{"formula": "decomposition of chemisorbed or physisorbed CH2CH to surface-bound C2H2 and H on Al/Rh-terminated RhAl(110)", "xc": "RPBE//rev-vdW-DF2", "remark": "not checked against measurements", "reaction energy (each species adsorbed separately) [eV]": -0.27}
{"formula": "elementary step AlF2I* + * → AlFI* + F* on Al3Ta(110) with Al termination", "xc": "r²SCAN+rVV10//rev-vdW-DF2", "remark": "this method puts whole depositions too far uphill", "reaction energy (each species adsorbed separately) [eV]": 0.88}
{"formula": "reaction Ir(Me-amd)* → Ir* + Me-amd* on Ir(111)", "case": "Me-amd: N,N'-dimethylacetamidinate", "xc": "RPBE//rev-vdW-DF2", "remark": "this method puts whole depositions too far uphill", "reaction energy (each species adsorbed separately) [eV]": 0.82}
{"formula": "fragmentation of adsorbed Mo(C6H6)2 into Mo(C6H6) and C6H6 adspecies on Si-terminated t-MoSi2(112)", "xc": "r²SCAN+rVV10//rev-vdW-DF2", "remark": "this method puts whole depositions too far uphill", "reaction energy (each species adsorbed separately) [eV]": -3.44}
{"formula": "elementary step SiHCl3* + * → SiHCl2* + Cl* on Cu(111)", "xc": "RPBE//rev-vdW-DF2", "remark": "not checked against measurements", "reaction energy (each species adsorbed separately) [eV]": -0.12}
{"formula": "the reaction SiH2OC(CH3)(CHC(CH3)(O))* → SiHOC(CH3)(CHC(CH3)(O))* + H* on Mo(321)", "xc": "rev-vdW-DF2", "remark": "not checked against measurements", "reaction energy (each species adsorbed separately) [eV]": -0.42}
{"formula": "the reaction SiClOC(CH3)(CHC(CH3)(O))* → acac* + SiCl* on Ni/Si-terminated NiSi(010) (axes b < a < c)", "case": "acac: acetylacetonate", "xc": "rev-vdW-DF2", "remark": "not checked against measurements", "reaction energy (each species adsorbed separately) [eV]": -0.24}
{"formula": "reaction H2* + F* → HF* + H* on Si/Ti-terminated C54-TiSi2(131) (axes a < b < c)", "xc": "optB88-vdW//rev-vdW-DF2", "remark": "not checked against measurements", "reaction energy (each species adsorbed separately) [eV]": 1.44}
{"formula": "amorphous HfO2 with 6.7 OH per nm²", "case": "reaction [C5HF6O2]* + HfCp(NMe2)3 → NMe2* + [C5HF6O2]Hf(C5H5)(NMe2)2* (HfCp(NMe2)3 = (cyclopentadienyl)tris(dimethylamido)hafnium) at a full inhibitor layer of hexafluoroacetylacetone (enol) (bound by Hhfac + OH* → C5HO2F6* + H2O; 2.5 per nm²), less one molecule per cell,, 1.19 nm² cell", "xc": "optB88-vdW//r²SCAN+rVV10", "remark": "not checked against measurements; one patch of a glass that a learned potential made; the reference layer relaxed to a lower form", "reaction energy (from the separated reactants to the adsorbed products) [eV]": -0.43}
{"formula": "Al(C2H5)3Cl* + TiCl3* ⟶ Al(C2H5)2Cl* + Ti(C2H5)Cl3* step at the Al-terminated γ-TiAl (110) slab", "xc": "r²SCAN+rVV10//rev-vdW-DF2", "remark": "this method puts whole depositions too far uphill; the energy of spin polarization is rev-vdW-DF2's; the slab's lower magnetic state isn't used", "reaction energy (each species adsorbed separately) [eV]": -1.06}
{"formula": "otherwise H-passivated Si(110) surface", "case": "reaction SiH2CH3* → SiH* + CH4(g) (elimination from an adsorbed fragment; the group's CH3 leaves with one of its own H atoms) at two bonded surface atoms (Si-SiH2CH3 and Si-H), 1.25 nm² cell", "xc": "ωB97M-V//r²SCAN+rVV10", "remark": "not checked against measurements", "reaction energy (to the separated products) [eV]": 2.00, "reaction energy (to the adsorbed products, before desorption) [eV]": 1.82, "desorption energy of the gaseous product [eV]": 0.18}
{"formula": "elementary step CH3CCHCCH3* + * → CH3CCHCCH2* + H* on RuAl(100) with Al termination", "xc": "optB88-vdW//rev-vdW-DF2", "remark": "not checked against measurements", "reaction energy (each species adsorbed separately) [eV]": 0.26}
{"formula": "clean AlAs(110)", "case": "reaction Mg (adatom) + Al (top layer) → Mg (top layer) + Al (adatom) (an adatom's exchange into the top layer), 1.36 nm² cell", "xc": "HSE06-D3(BJ)//r²SCAN+rVV10", "remark": "not checked against measurements", "reaction energy [eV]": 0.54, "reaction energy (to the product, at the best site found) [eV]": -0.29}
{"formula": "clean W(110) surface", "case": "reaction [CH2O]* + HfI4 → I* + [CH2O]HfI3* at a full inhibitor layer of trimethoxy(propyl)silane (bound by Si(nPr)(OMe)3 → SiC5H13O2* + CH2O* + ½ H2; 2.0 per nm²), 1.48 nm² cell", "xc": "optB88-vdW//r²SCAN+rVV10", "remark": "not checked against measurements", "reaction energy (from the separated reactants to the adsorbed products) [eV]": -1.37}
{"formula": "the reaction cyclo[CH(O)CHCHCHCHCH]* → C6H6* + O* on Ru(10-15)", "xc": "r²SCAN+rVV10//rev-vdW-DF2", "remark": "not checked against measurements", "reaction energy (each species adsorbed separately) [eV]": -1.45}
{"formula": "reaction cyclo[C(CH2CH3)CH2CH2CHCH]* → EtCpH* + H* on Al/Ni-terminated NiAl(110)", "case": "EtCpH: 1-ethylcyclopentadiene", "xc": "r²SCAN+rVV10//rev-vdW-DF2", "remark": "not checked against measurements", "reaction energy (each species adsorbed separately) [eV]": -0.20}
{"formula": "decomposition of adsorbed Co(C2H4)Cl to adsorbed CoCl and adsorbed C2H4 on the Co(0001) surface", "xc": "optB88-vdW//rev-vdW-DF2", "remark": "this method puts whole depositions too far uphill", "reaction energy (each species adsorbed separately) [eV]": 0.24}
{"formula": "a-TiO2 (4.1 OH/nm²)", "case": "reaction O-[C3H9Si]* + Ti(NMe2)4 → O-Ti(NMe2)3* + [C3H9Si]NMe2 (Ti(NMe2)4 = tetrakis(dimethylamido)titanium) at a full inhibitor layer of (dimethylamino)trimethylsilane (bound by SiMe3(NMe2) + H* → SiC3H9* + C2H7N; 3.4 per nm²), 1.46 nm² cell", "xc": "HSE06-D3(BJ)//r²SCAN+rVV10", "remark": "not checked against measurements; one patch of a glass that a learned potential made; the separated products may be too high", "reaction energy (from the separated reactants to the separated products) [eV]": -0.50}
{"formula": "amorphous SiO2 with 4.1 OH per nm²", "case": "reaction O-H* + MoCl5 → O-MoCl4* + HCl at a full inhibitor layer of methanesulfonic acid (bound by MeSO3H + OH* → CH3SO3* + H2O; 3.4 per nm²), less one molecule per cell,, 1.45 nm² cell", "xc": "rev-vdW-DF2//r²SCAN+rVV10", "remark": "not checked against measurements; one patch of a glass that a learned potential made; the separated products may be too high; the slab has a lower form", "reaction energy (from the separated reactants to the separated products) [eV]": 0.43}
{"formula": "splitting of a C6 chain into CCCC and C2 (all adsorbed) on the aluminum-terminated (110) face of Al3Ti", "case": "chain-C6: a chain of bare carbon atoms", "xc": "r²SCAN+rVV10//rev-vdW-DF2", "remark": "not checked against measurements", "reaction energy (each species adsorbed separately) [eV]": 0.60}
{"formula": "amorphous Si3N4, surface groups: 4.3 NH2/nm² + 4.3 NH/nm²", "case": "reaction C2F3O2* + H* → CF3COOH at a full inhibitor layer of CF3COOH (bound by CF3COOH + NH2* → C2O2F3* + NH3; 3.4 per nm²), 1.16 nm² cell", "xc": "ωB97M-V//r²SCAN+rVV10", "remark": "r2SCAN+rVV10 missed its lab check on layers' densities and losses; its edge-sharing tetrahedra may be unusually reactive; one patch of a glass that a learned potential made; the slab has a lower form", "reaction energy (to the separated products) [eV]": 3.96}
{"formula": "reaction star-C4* → CCC* + C* on Si-terminated tetragonal WSi2(112)", "case": "star-C4: three bare carbon atoms around a fourth", "xc": "optB88-vdW//rev-vdW-DF2", "remark": "not checked against measurements; the surface itself rearranges", "reaction energy (each species adsorbed separately) [eV]": -0.45}
{"formula": "the reaction cyclo[CH(CH2CH3)CH2CH2CH2CH2]* → cyclo[C(CH2CH3)CH2CH2CH2CH2]* + H* on Si-terminated IrSi(011) (axes b < a < c)", "xc": "optB88-vdW//rev-vdW-DF2", "remark": "not checked against measurements", "reaction energy (each species adsorbed separately) [eV]": -0.23}
{"formula": "SiCH3* dissociation to CH3* + Si* at the Si-terminated NiSi2(111) surface", "xc": "optB88-vdW//rev-vdW-DF2", "remark": "not checked against measurements", "reaction energy (each species adsorbed separately) [eV]": -0.52}